Q: What does HSE give for a neutral Sn antisite on the Zn site (Sn_Zn) in a sheet of SnZnSeTe (supercell of 36 atoms)?
A: The calculated largest energy gap near the Fermi level is 1.221 eV and the calculated occupied-unoccupied gap is 1.221 eV.

Q: What does r2SCAN+rVV10 give for Cu-site Ni (Ni_Cu) in CaCuSn in P4/nmm (1 out of 8)?
A: The electronic DOS in a window of about ±0.4 eV centered on the Fermi energy is 0.489 states/eV per atom.

Q: What does HISS give for the (100) surface of Co3Ag2Cu2 in I4mm (6.6 Å film)?
A: The electronic DOS in a window of about ±0.2 eV centered on the Fermi energy is 0.236 states/eV per atom, the spin polarization near the Fermi level is -12.95 % and the highest spin magnetic moment among all atomic sites is 2.007 μB.

Task: estimate the GGA-PBEsol result for Ir-site In (In_Ir) in post-perovskite calcium iridate (1 out of 6).
Answer: substitution energy -1.32 eV